Calculations on Ba2TiSnO6 (space group Pmm2) (-1.6% uniaxial strain along [001]) with PET-OMAD-S (machine-learned potential) yield an energy relative to the unstrained cell of 1.881 meV/atom and a uniaxial stress, positive in tension of -2.865 GPa.

With MACE-MPA-0 (machine-learned potential), we obtain for Al₃Ni₃Zr₂Y (space group Imm2) (-2.4% biaxial strain parallel to (001)) an energy relative to the unstrained cell of 11.55 meV/atom and a mean in-plane stress, positive in tension of -4.655 GPa.

With DFT-PBEsol, we obtain for wurtzite MgTe (space group P63mc) (-1.2% biaxial strain in the (0001) plane) an energy relative to the unstrained cell of 1.812 meV/atom and a mean in-plane stress, positive in tension of -0.722 GPa.

With PET-OMat-S+D3(BJ) (machine-learned potential), we obtain for Li₈GeO₆ (space group R3̄) (biaxially strained by +1.6% in the (0001) plane, cell otherwise fixed) an energy relative to the unstrained cell of 3.345 meV/atom and a mean in-plane stress, positive in tension of 4.064 GPa.

With DFT-PBEsol, we obtain for 3C-AlN (biaxially strained by +1.6% in the (001) plane, cell otherwise fixed) an energy relative to the unstrained cell of 7.062 meV/atom and a mean in-plane stress, positive in tension of 6.706 GPa.

Calculations on Fe₃RuC₄ (space group R3) (+2.25% shear deformation between [112̄0] and [11̄00]) with DFT-PBEsol yield an energy relative to the unstrained cell of 1.930 meV/atom and a shear stress of 3.106 GPa.

With MACE-MPA-0 (machine-learned potential), we obtain for Pt₄MoTaSi₆ (space group Pm) (ε = +1.6% along [001], all other strain components zero) an energy relative to the unstrained cell of 3.761 meV/atom and a uniaxial stress, positive in tension of 4.918 GPa.

With PET-MAD-S 1.6 (machine-learned potential), we obtain for Ru₃NbTa₂ (space group P4/mmm) (+0.75% shear deformation between [100] and [001]) an energy relative to the unstrained cell of 0.133 meV/atom and a shear stress of 0.328 GPa.

With DFT-PBEsol, we obtain for InSc₆N₇ (space group R3̄m) (-3% biaxial strain parallel to (0001)) (remark: doubtful) an energy relative to the unstrained cell of 33.29 meV/atom.

With DFT-r2SCAN, we obtain for GaAl₃O₆ (space group Cm) (-4.5% biaxial strain parallel to (010)) an energy relative to the unstrained cell of 56.35 meV/atom and a mean in-plane stress, positive in tension of -21.40 GPa.

Calculations on cubic LaAlO₃ (space group Pm3̄m) (+3% uniaxial strain parallel to [110]) with DFT (LDA) yield an energy relative to the unstrained cell of 10.12 meV/atom, a uniaxial stress, positive in tension of 10.41 GPa and a hole mass (harmonic mean over directions) of 0.866 m_e.

Calculations on Mo₃WN₂ (space group Cm) (biaxially strained by -4.5% in the (001) plane, cell otherwise fixed) with PET-OMAD-S (machine-learned potential) yield an energy relative to the unstrained cell of 115.5 meV/atom and a mean in-plane stress, positive in tension of -39.13 GPa.

With SevenNet-l3i5 (machine-learned potential), we obtain for t-ZrO₂ (biaxially strained by +3.6% in the (001) plane, cell otherwise fixed) an energy relative to the unstrained cell of 49.91 meV/atom and a mean in-plane stress, positive in tension of 17.77 GPa.

Calculations on RbKCa2F6 (space group Fm-3m) (+1% uniaxial strain along [001]) with DFT-r2SCAN yield an energy relative to the unstrained cell of 0.439 meV/atom and a uniaxial stress, positive in tension of 1.140 GPa.

With DFT-PBE, we obtain for a 2D form of BiSbSe₃ (-1.2% equibiaxial in-plane strain) an energy relative to the unstrained cell of 2.579 meV/atom and a mean in-plane stress, positive in tension of -1.085 N/m.

Calculations on Ga₇P₄As₂Sb (space group R3m) (ε = +1.5% along [0001], all other strain components zero) with PET-OMAD-S+D3(BJ) (machine-learned potential) yield an energy relative to the unstrained cell of 2.188 meV/atom and a uniaxial stress, positive in tension of 2.155 GPa.

With DFT (LDA), we obtain for BaCaF2Cl2 (space group P4mm) (-0.8% uniaxial strain along [001]) an energy relative to the unstrained cell of 0.253 meV/atom and a uniaxial stress, positive in tension of -0.422 GPa.

With rigid-ion Morse (force field), we obtain for Cu2ZnSnO4 (space group P-3m1) (-0.5% biaxial strain in the (0001) plane) an energy relative to the unstrained cell of 0.470 meV/atom and a mean in-plane stress, positive in tension of -1.154 GPa.

Calculations on berthierite (FeSb₂S₄) (space group Pnma) (+2.4% biaxial strain parallel to (001)) with PET-OMAD-S (machine-learned potential) yield an energy relative to the unstrained cell of 7.213 meV/atom and a mean in-plane stress, positive in tension of 2.399 GPa.

With PET-OMAD-S (machine-learned potential), we obtain for WHfO₅ (space group Pmn2₁) (-1% uniaxial strain parallel to [001]) an energy relative to the unstrained cell of 0.888 meV/atom and a uniaxial stress, positive in tension of -1.970 GPa.

With GFN1-xTB (tight binding), we obtain for In3GaP3As (space group R3m) (-2% biaxial strain in the (0001) plane) an energy relative to the unstrained cell of 7.561 meV/atom and a mean in-plane stress, positive in tension of -2.398 GPa.

Calculations on Al2O3 (space group R-3) (-3% biaxial strain in the (0001) plane) with DFT-PBE yield an energy relative to the unstrained cell of 30.23 meV/atom and a mean in-plane stress, positive in tension of -17.99 GPa.

With PBE+D3(BJ), we obtain for GeSi₂O₆ (space group C222) (ε = -2.25% along [001], all other strain components zero) an energy relative to the unstrained cell of 3.731 meV/atom and a uniaxial stress, positive in tension of -3.661 GPa.

Calculations on Mo₄SSe₃Te₄ (space group P3m1) (-0.8% biaxial strain parallel to (0001)) with PBE+D3(BJ) yield an energy relative to the unstrained cell of 1.968 meV/atom and a mean in-plane stress, positive in tension of -1.646 GPa.

With SevenNet-l3i5 (machine-learned potential), we obtain for cubic GaMn₃ (space group Fm3̄m) (+1% biaxial strain parallel to (001)) (remark: not the ground state) an energy relative to the unstrained cell of 0.531 meV/atom and a mean in-plane stress, positive in tension of 0.715 GPa.

With PET-OMat-S (machine-learned potential), we obtain for NiCo₄Rh₂ (space group Imm2) (-0.8% biaxial strain parallel to (100)) an energy relative to the unstrained cell of 1.814 meV/atom and a mean in-plane stress, positive in tension of -3.110 GPa.

Calculations on Ni₃PtCo₂Fe₆ (space group Pm) (biaxially strained by +2.4% in the (001) plane, cell otherwise fixed) with SevenNet-0 (machine-learned potential) yield an energy relative to the unstrained cell of 16.27 meV/atom and a mean in-plane stress, positive in tension of 8.755 GPa.

With PET-OMat-S (machine-learned potential), we obtain for Co₃Pd₃FeMn (space group P2/m) (+4.5% biaxial strain parallel to (010)) an energy relative to the unstrained cell of 14.12 meV/atom and a mean in-plane stress, positive in tension of 3.436 GPa.

Calculations on orthorhombic MgSiN₂ (ε = +2.4% along [010], all other strain components zero) with PBE+D3(BJ) yield an energy relative to the unstrained cell of 5.725 meV/atom and a uniaxial stress, positive in tension of 7.244 GPa.

Calculations on CrTi₃CN₃ (space group Cm) (ε = -3% along [001], all other strain components zero) with CHGNet 0.3.0 (machine-learned potential) yield an energy relative to the unstrained cell of 8.997 meV/atom and a uniaxial stress, positive in tension of -10.94 GPa.

With PET-MAD-S 1.6 (machine-learned potential), we obtain for body-centered cubic Sr (-0.8% biaxial strain parallel to (001)) an energy relative to the unstrained cell of 0.089 meV/atom and a mean in-plane stress, positive in tension of -0.020 GPa.

Calculations on Ru₂WTi (space group P4/mmm) (biaxially strained by -4.5% in the (001) plane, cell otherwise fixed) with MACE-MPA-0 (machine-learned potential) yield an energy relative to the unstrained cell of 129.3 meV/atom and a mean in-plane stress, positive in tension of -36.32 GPa.